DFT results

formula  space group  method  E$_f$ [eV per atom]
IrTe$_2$Cl  R3m, rhombohedral  r2SCAN+rVV10  -0.4
barium americium ruthenium oxide (Ba$_2$AmRuO$_6$)  Fm$\bar{3}$m, cubic  DFT (r2SCAN)  -2.6
Mg4N2S  Cmcm  DFT (r2SCAN)  -1.0
La-Pd-Pt compound LaPdPt$_4$  F$\bar{4}$3m, cubic  DFT (r2SCAN)  -0.7
Li$_3$MnSb$_4$O$_{12}$  P1, triclinic  r2SCAN+U  -1.8
Y-Pd-Cu-Ga compound Y$_2$PdCuGa$_4$  Amm2, orthorhombic  DFT (r2SCAN)  -0.7
Sc$_6$GeP$_2$Se$_3$  C2/m, monoclinic  DFT (r2SCAN)  -1.7
RbPdUS3  Cmcm  r2SCAN+rVV10  -1.4
Pb2MnReO6  C2/m  r2SCAN+U  -1.7
MgMn3TiO8  P1  r2SCAN+U  -2.4
Bi$_5$O$_7$F  C2/m, monoclinic  r2SCAN+rVV10  -1.4
cesium lead cadmium bromide (Cs$_3$PbCd$_2$Br$_9$)  P$\bar{3}$m1, trigonal  r2SCAN+rVV10  -1.5
C$_{12}$H$_{20}$O$_2$  P2$_1$, monoclinic  r2SCAN+rVV10  -0.2
copper gold germanide (Cu$_5$Au$_2$Ge)  I4/mmm, tetragonal  DFT (r2SCAN)  0.0
Y6AlSb2  P-62m  r2SCAN+rVV10  -0.8
Y-Ag-Al-Sn compound Y$_3$AgAl$_3$Sn$_2$  P$\bar{6}$2m, hexagonal  DFT (r2SCAN)  -0.6